As4P3I3 (Cm) was studied in PBE+D3(BJ), where its frequency of the lowest Γ-point optical mode (negative values denote imaginary frequencies) equals -87.02 cm⁻¹.